Calculated properties

Crystal, Space group, Case, experimental value, Theory, Remark, Surface energy σ [J/m²]
NiFe, P-6m2, "(11-20) facet, 6.2 Å thick", -, MACE-MPA-0 (machine-learned potential), -, 2.53
WGeSi, I4mm, "(100) facet, 8.1 Å thick", -, PET-OMAD-S (machine-learned potential), -, 2.43
MgAl₂, P-3m1, "(10-11) facet, 7.6 Å thick", -, PET-MAD-S 1.6 (machine-learned potential), -, 0.78
MgSb2O6, P42/mnm, "(100) surface, 7.1 Å film", -, LDA, doubtful: it includes the strain energy of another functional's geometry, 1.61
chalcopyrite AgAlSe2, I-42d, "(110) surface, 8.4 Å film", -, PBEsol, -, 0.39
TaNbN₂, Imm2, "(100) facet, 7.3 Å thick", -, LDA, -, 3.51
rocksalt HfC, -, "(110) facet, 4.9 Å thick", "HfC (phase not stated): mean surface energy = 1.825 J/m² (1773 K, multiphase equilibrium)", PBE, doubtful: it includes the strain energy of another functional's geometry, 3.80
Li₃InGa, R3m, "(11-20) facet, 4.5 Å thick", -, PET-OMAD-S (machine-learned potential), -, 0.64
orthorhombic-I HfO₂, -, "(001) facet, 15.1 Å thick", -, PBE, doubtful: it includes the strain energy of another functional's geometry, 1.68
Co₃Pd₄, C2/m, "(100) facet, 5.2 Å thick", -, EAM (force field), -, 1.83
TiNbAlC, P-6m2, "(11-20) facet, 7.7 Å thick", -, PBE, -, 2.55
Ge₂SiC₃, Cm, "(010) facet, 8.0 Å thick", -, LDA, doubtful: it includes the strain energy of another functional's geometry, 1.67
GaAl3As4, R3m, "(11-20) surface, 10.0 Å film", -, MACE-MPA-0 (machine-learned potential), -, 0.64
Zr₄CAs₄, I4/mmm, "(100) facet, 9.3 Å thick", -, PBEsol, -, 0.67
Mg₂Pb, P-3m1, "(10-10) facet, 11.7 Å thick", -, PBEsol, -, 0.62
tiemannite (HgSe), -, "(110) facet, 10.9 Å thick", -, LDA, doubtful: it includes the strain energy of another functional's geometry, 0.30
rutile VO₂, -, "(100) facet, 11.3 Å thick", -, PBEsol, -, 0.70
Al₄N₃F₃, C2, "(100) facet, 16.4 Å thick", -, PBE, -, 1.68
ZrNiAl, P-62m, "(10-10) surface, 5.9 Å film", -, PBEsol, -, 2.33
VNiSi, F-43m, "(110) facet, 9.6 Å thick", -, MACE-MPA-0 (machine-learned potential), -, 1.94
ZnO, F-43m, "(110) surface, 8.2 Å film", -, RPBE, doubtful: it includes the strain energy of another functional's geometry, 0.73
Al₂AsP, P3m1, "(11-20) facet, 9.9 Å thick", -, MACE-MPA-0 (machine-learned potential), -, 0.65
AuGa, Pnma, "(100) facet, 15.5 Å thick", -, PBE, -, 0.75
WMo, Imma, "(001) facet, 13.3 Å thick", -, MACE-MPA-0 (machine-learned potential), -, 3.06
LaFeSi, P4/nmm, "(100) facet, 10.1 Å thick", -, PBE, doubtful: it includes the strain energy of another functional's geometry, 1.47
wurtzite BP, P63mc, "(11-20) surface, 9.5 Å film", -, PBE+D3(BJ), doubtful: it includes the strain energy of another functional's geometry, 2.12
GaAlO₃, R3c, "(11-20) facet, 7.3 Å thick", -, PBE, doubtful: it includes the strain energy of another functional's geometry, 1.55
Zr₂CO, P4/mmm, "(110) facet, 6.9 Å thick", -, PBEsol, -, 1.48
CdSiAs₂, R3m, "(11-20) facet, 6.2 Å thick", -, PET-OMat-S (machine-learned potential), -, 0.26
S phase (MgCuAl₂), -, "(001) facet, 3.6 Å thick", -, PBE+D3(BJ), doubtful: it includes the strain energy of another functional's geometry, 1.79
C₂Si, P3m1, "(11-20) facet, 8.8 Å thick", -, PET-MAD-S 1.6 (machine-learned potential), -, 2.27
Al, -, "(110) facet, 5.7 Å thick", Al (Fm-3m): mean surface energy = 0.98 J/m², r2SCAN, doubtful: it includes the strain energy of another functional's geometry, 1.02